First-principles data

Calculations on the point defect Pt(Zr) in baddeleyite (zirconia) (charge 0, atom: O with 1 Pt at 1.98 Å and 2 Zr at 2.08 to 2.12 Å, 2.0 Å from the defect) with DFT (r2SCAN) yield a Bader charge of O (ground state) of -1.10 e and a change in the Bader charge of O (from the perfect crystal) of 0.20 e.
With r2SCAN+rVV10, we obtain for butanoic acid adsorbed on clean (0001) surface of ruthenium (A = 1.01 nm² per cell) a molecular adsorption energy (negative if bound) of -1.27 eV.
Calculations on an ordered monolayer of the alcohol C8H18O (R-OH → RO* + H*, R = octyl, H* on a surface anion) on pristine Cu₂O(111) (3-molecule cell, 4.84 molecules/nm²) with r2SCAN+rVV10 on rev-vdW-DF2 geometries (remark: not checked against measurements; a non-stoichiometric surface may be more stable; not every molecule is bonded to the surface; protons moved, so the layer isn't quite the equation's product; includes a rearrangement of the surface) yield a reaction energy per molecule (from the uncoated surface and the gas, negative if favourable) of -1.73 eV.
With r2SCAN+rVV10//PBE0-D3(BJ), we obtain for the gas-phase reaction Al(iPr-amd)(CH3)2 → Al(CH3CH(CH2)NC(CH3)NCH(CH3)CH3)(CH3) + CH4 (iPr-amd: N,N'-diisopropylacetamidinate) (remark: not checked against measurements) a reaction enthalpy at 298 K of 133.2 kJ/mol.
With DFT (r2SCAN), we obtain for near-interfacial O_i defect in an a-HfO₂/a-InGaZn₄O₇ stack (2.8 Å into the amorphous InGaZn4O7 from interface 1, bonded to 1 In + 1 O + 1 Zn at charge +1, bonded to 1 Ga + 3 Zn at charge -2) (remark: one site in one model; the defect moves or rebonds away from this site; its depth differs with its charge; the same calculation in HSE06 missed its lab check) an effective correlation energy U (charge 0) of 0.87 eV and an effective correlation energy U (charge -1) of -0.19 eV.
Calculations on the reaction Rh(CH2CHCH2)(CO)2(g) + 2 N2O(g) → Rh(s) + CO2(g) + C2H2(g) + 2 CO(g) + 3/2 H2(g) + 2 N2(g) with optB88-vdW//rev-vdW-DF2 (remark: this method missed its lab check, putting depositions too far uphill) yield an electronic reaction energy of -1.37 eV, a reaction free energy with each gas at 1 bar (200 °C) of -4.81 eV, a reaction free energy with each gas at 1 bar (300 °C) of -5.42 eV and a reaction free energy with each gas at 1 bar (400 °C) of -6.03 eV.
Calculations on gaseous GeMe3(OCH2CF3) (name: trimethyl(2,2,2-trifluoroethoxy)germane) with PBE0-D3(BJ)//ωB97X-D3(BJ) (remark: not checked against measurements; the ion is at best metastable) yield an anion vertical detachment energy of 1.43 eV.
With r2SCAN+rVV10, we obtain for the reaction O-[C3H9Si]* + MoO2Cl2 → O-MoOCl2(O[C3H9Si])* at a full inhibitor layer of (dimethylamino)trimethylsilane (bound by SiMe3(NMe2) + H* → SiC3H9* + C2H7N; 2.7 per nm²), less one molecule per cell, on amorphous WO₃ slab with a surface OH density of 4.1 per nm², modeling the native oxide on tungsten (A = 1.46 nm² per cell) (remark: one patch of a glass that a learned potential made) a reacting Si-O distance at the transition state (shorter of two) of 1.94 Å, a reacting Si-O distance at the transition state (longer of two) of 1.94 Å and a reacting Mo-O distance at the transition state of 3.20 Å.
Calculations on an O atom (bonded to 1 In, 1 Ga and 1 Zn; 3.83 Å from the defect) at an O vacancy holding one H (charge -1; as H on metal; the missing O was bonded to 2 In, 1 Ga and 1 Zn; nearest metals Zn at 1.8 Å, In at 1.8 Å, Ga at 1.9 Å, In at 2.7 Å and Ga at 3.3 Å) in amorphous InGaZnO₄ cooled from the melt at 270 K/ps with LAK on r2SCAN geometries (remark: such values missed their lab check; a learned potential made the glass; it may ionize in a larger cell; metals trap two of the electrons, and in HSE06 such forms are almost never as stable as charge +1; includes a lasting rearrangement of the glass) yield a quadrupole coupling C_Q of ¹⁷O of -3.24 MHz.
Calculations on NH adsorbed on Al/Ir-terminated IrAl(110) (in-plane cell area 1.02 nm²) with rev-vdW-DF2 yield a work function (7.8 per nm²) of 3.35 eV and a mean Bader charge per adsorbate (7.8 per nm²) of -1.28 e.
With r2SCAN+rVV10 + transition-state theory with a kT/h prefactor, we obtain for an In dangling bond (backed by two As and two O) near the interface of Al2O3 on In-terminated InAs(001) (1.0 Å into the InAs from interface 1, the upper cation-terminated (001) face of InAs against Al2O3, total charge 0, reaction: In• + H2 → In-H + H) (remark: one path at one site in one model; the released atom ends up bonded, not free; may include a change elsewhere in the stack; a carrier stays in the bands, so the reacting atoms have another charge; not checked against measurements) a log10 of the zero-point-corrected forward rate per second (at 125 °C) of -8.9, a log10 of the zero-point-corrected forward rate per second (at 400 °C) of 0.2, a log10 of the zero-point-corrected reverse rate per second (at 125 °C) of 5.2 and a log10 of the zero-point-corrected reverse rate per second (at 400 °C) of 8.6.
With HSE06 on r2SCAN+rVV10 geometries, we obtain for ZnO in the flat-layer P6_3/mmc-type hexagonal structure (planarity imposed), with Li on 4.17% and Ga on 4.17% of cation sites (zero stress, one Zn₄₄Li₂Ga₂O₄₈ special quasirandom structure (SQS)) (remark: this method missed its lab check) a calculated band gap (counting any defect levels) of 2.62 eV.
With CCSD(T)//ωB97X-D3(BJ), we obtain for the gas-phase dissociative ionization e⁻ + CuEt → Cu + C2H5⁺ + 2 e⁻ (remark: not checked against measurements) a thermochemical threshold energy at 0 K of 10.41 eV.
With DFT (r2SCAN), we obtain for an In atom (neighbours O at 2.08, 2.11, 2.12 and 2.18 Å; nearest metal Zn at 2.96 Å; 2.19 Å from the defect) with the most spin in its sphere at an O vacancy holding one H (charge 0; as H on metal; the missing O was bonded to 1 In, 1 Ga and 1 Zn; nearest metals Zn at 1.9 Å, Ga at 1.9 Å, In at 2.2 Å, Ga at 3.3 Å and Ga at 3.8 Å) in amorphous multicomponent oxide with In, Ga and Zn cations in a mole ratio of 3:2:1 (remark: not checked against measurements; a learned potential made the glass; this method's Ga and In couplings were 30 to 70% too small in two measured radicals; the isotropic part lacks core polarization; this form is never the stable one in HSE06) an isotropic ¹¹⁵In hyperfine coupling of 2167 MHz, a principal ¹¹⁵In hyperfine value (smallest in size) of 2103 MHz, a principal ¹¹⁵In hyperfine value (middle in size) of 2108 MHz and a principal ¹¹⁵In hyperfine value (largest in size) of 2290 MHz.
Calculations on the Br–Ta pair (neutral atoms, isolated) (lowest-energy electronic solution found, vs. two non-interacting atoms) with scalar-relativistic Hartree-Fock (remark: not checked against measurements) yield an interaction energy (0.35 Å apart) of 8737.6 eV, an interaction energy (0.4 Å apart) of 5955.8 eV, an interaction energy (0.45 Å apart) of 4198.6 eV, an interaction energy (0.5 Å apart) of 3020.0 eV, an interaction energy (0.6 Å apart) of 1581.5 eV and an interaction energy (0.7 Å apart) of 880.1 eV.
Calculations on the gas-phase reaction TaI5 + NH3 → TaI4(NH2) + HI with CCSD(T)//ωB97M-V (remark: not checked against measurements; the barrier from the reactants' complex may be much higher) yield an activation enthalpy at 298 K (one step, from separated reactants) of 29.9 kJ/mol.